Calculated properties

r2SCAN+SOC run on Zr2ZnIn in P4/mmm, neutral antisite In on the Zn sublattice (In_{Zn}), 32-atom supercell finished: mean density of states in a window of roughly ±0.4 eV centred on E_F = 0.750 states/eV per atom
r2SCAN meta-GGA run on Au2CuZn4 in R-3m, neutral Cu vacancy (V_{Cu}), 28-atom supercell (remark: doubtful) finished: mean density of states in a window of roughly ±0.4 eV centred on E_F = 0.247 states/eV per atom